Computed values

Crystal  Symmetry  Case  Theory  E_vac − E_VBM [eV]
CaMg5As4  P-3m1  (10-10) surface, ending in half a plane of CaMg over Mg2As2, from the bulk band edges  HSE06  3.58